Q: What does PBEsol on HSE06 geometries give for Pd on the Al site (Pd<sub>Al</sub>) in wurtzite aluminum nitride (P6<sub>3</sub>mc) (charge 0, spin 3/2, about C3v symmetry, nucleus: Al with 4 N at 1.87 to 1.90 Å, 3.11 Å from the atom with the most spin, mean of 3 alike)?
A: The quadrupole coupling eQVzz/h of ²⁷Al is 2.50 MHz and the net spin on the atom (in its Voronoi cell) is 0.009 electrons.